compound, space group, theory, remark, relative energy E_rel (reference: I4/mmm ordering) [meV per atom]
CdSn2S3, Cmcm, PET-OMat-S (machine-learned potential), doubtful: it includes the strain energy of another functional's geometry, 5.339
La₄Bi₃Te, #65, rVV10, doubtful: it includes the strain energy of another functional's geometry, 1.821
Pb₂CdSnTe₄, #66, HSEsol, doubtful: it includes the strain energy of another functional's geometry, -12.26